crystal  space group  theory  remark  ΔE_f [eV per atom]
monoclinic Ba2Zn2Al  C2/m, #12  r2SCAN+SOC  doubtful: it includes the strain energy of another functional's geometry  -0.20